First-principles data

When the (110) NiAg₂Al₃ surface (P4/mmm, No. 123) (t_film = 4.2 Å) is calculated with DFT-LDA (remark: doubtful: it includes the strain energy of another functional's geometry), the E_surf is 1.5 J/m^2. We ran PET-OMAD-S (machine-learned potential) on the (112̄0) ferroelectric LiTaO₃ surface (R3c, No. 161) (t_film = 10.4 Å) and found that its E_surf is 1.3 J/m^2. When the (0001) trigonal Te surface (t_film = 10.0 Å) is calculated with RPBE+D3 (remark: doubtful: it includes the strain energy of another functional's geometry), the E_surf is 0.5 J/m^2. When Al (Fm-3m) is measured, the mean surface energy is 0.98 J/m² (crystal-vapor). We ran EAM (force field) on the (0001) dhcp Al surface (t_film = 16.5 Å) and found that its E_surf is 0.6 J/m^2. When the (001) ZnBi surface (Pbca, No. 61) (t_film = 8.3 Å) is calculated with DFT (PBEsol), the E_surf is 0.2 J/m^2. When the (110) Ta₂O₅ surface (Cmmm, No. 65) (t_film = 11.1 Å) is calculated with DFT (PBE), the E_surf is 0.6 J/m^2. When the (001) ZrTiSi₄ surface (P2/c, No. 13) (t_film = 8.5 Å) is calculated with vdW-DF-C09 (remark: doubtful: it includes the strain energy of another functional's geometry), the E_surf is 2.5 J/m^2. When the (001) surface of orthorhombic PtSi (Pnma) (12.0 Å film) is calculated with DFT (PBE), the E_surf is 1.4 J/m^2. When the (001) rock-salt PbSe surface (Fm3̄m, No. 225) (t_film = 9.2 Å) is calculated with DFT (PBEsol), the E_surf is 0.3 J/m^2. We ran MACE-MPA-0 (machine-learned potential) on the (001) CsI₃ surface (Pnma, No. 62) (t_film = 15.7 Å) and found that its E_surf is 0.1 J/m^2. When the (001) surface plane of lautite (CuAsS) (t_film = 10.7 Å) is calculated with DFT (PBEsol), the E_surf is 1.1 J/m^2. We ran DFT (PBE) on the (100) tetragonal HfO₂ surface (t_film = 7.1 Å) (remark: doubtful: it includes the strain energy of another functional's geometry) and found that its E_surf is 1.0 J/m^2. When the (0001) Pt₂Sn₃ surface (P6₃/mmc, No. 194) (t_film = 13.0 Å) is calculated with r2SCAN meta-GGA, the E_surf is 0.8 J/m^2. We ran DFT-LDA on the (100) TiVO₄ surface (Cmmm, No. 65) (t_film = 9.6 Å) and found that its E_surf is 1.0 J/m^2. In the lab, Si3N4 (phase not stated) shows a mean surface energy of 1.8 J/m² (clean powder). We ran PBE+D3(BJ) on the (0001) beta-Si₃N₄ surface (t_film = 7.3 Å) (remark: doubtful: it includes the strain energy of another functional's geometry) and found that its E_surf is 3.1 J/m^2. We ran PBE+rVV10L on the (110) zinc-blende GaSb surface (t_film = 8.8 Å) (remark: doubtful: it includes the strain energy of another functional's geometry) and found that its E_surf is 0.6 J/m^2. Measurements on TiO2 (rutile, P42/mnm) find a mean surface energy of 2.2 J/m² (surface enthalpy). We ran r2SCAN meta-GGA on the (100) TiO₂-II surface (t_film = 11.3 Å) and found that its E_surf is 1.5 J/m^2. We ran DFT (PBE) on the (110) HfTiO₄ surface (Pmc2₁, No. 26) (t_film = 10.7 Å) (remark: doubtful: it includes the strain energy of another functional's geometry) and found that its E_surf is 0.5 J/m^2. We ran r2SCAN meta-GGA on the (11-20) surface of AgCuAl3 (P3m1) (6.3 Å film) and found that its E_surf is 0.9 J/m^2. We ran DFT-LDA on the (112̄0) In₂AlSb₃ surface (P3m1, No. 156) (t_film = 9.0 Å) and found that its E_surf is 0.5 J/m^2. When the (100) W₂MoSi₆ surface (C2/m, No. 12) (t_film = 11.8 Å) is calculated with DFT (PBEsol) (remark: doubtful: it includes the strain energy of another functional's geometry), the E_surf is 2.8 J/m^2. When the (111) L12 Fe₃Pd surface (Pm3̄m, No. 221) (t_film = 4.3 Å) is calculated with EAM (force field), the E_surf is 1.4 J/m^2. When the (110) surface of BeTe (F-43m) (11.9 Å film) is calculated with DFT (PBE) (remark: doubtful: it includes the strain energy of another functional's geometry), the E_surf is 0.4 J/m^2. When the (101̄0) C14 HfAl₂ surface (t_film = 9.0 Å) is calculated with DFT (PBEsol), the E_surf is 1.9 J/m^2. We ran AM05 on the (010) C54-TiSi₂ surface (t_film = 10.2 Å) (remark: doubtful: it includes the strain energy of another functional's geometry) and found that its E_surf is 2.3 J/m^2. When the (112̄0) hexagonal La₂O₂S surface (t_film = 6.0 Å) is calculated with SevenNet-l3i5 (machine-learned potential), the E_surf is 0.8 J/m^2. When the (112̄0) RbSbF₆ surface (R3̄, No. 148) (t_film = 7.7 Å) is calculated with DFT-LDA (remark: doubtful: it includes the strain energy of another functional's geometry), the E_surf is 0.2 J/m^2. When the (100) RbCuTe surface (P4/nmm, No. 129) (t_film = 4.7 Å) is calculated with MACE-MPA-0+D3(BJ) (machine-learned potential), the E_surf is 0.3 J/m^2. In experiments on SiO2 (amorphous), the mean surface energy is 0.259 J/m² (296 K, surface in air, HF solution calorimetry). We ran PBE+D3 on the (110) surface plane of stishovite (SiO₂) (P4₂/mnm, No. 136) (t_film = 9.0 Å) (remark: doubtful: it includes the strain energy of another functional's geometry) and found that its E_surf is 1.7 J/m^2. When the (112̄0) WMo₂C₃ surface (P6̄m2, No. 187) (t_film = 8.6 Å) is calculated with DFT-LDA, the E_surf is 4.1 J/m^2. We ran rSCAN on the (0001) PbTi₃ surface (P6₃/mmc, No. 194) (t_film = 7.0 Å) (remark: doubtful: it includes the strain energy of another functional's geometry) and found that its E_surf is 1.5 J/m^2. We ran DFT (PBEsol) on the (100) BaAl₄ surface (I4/mmm, No. 139) (t_film = 13.6 Å) and found that its E_surf is 0.9 J/m^2.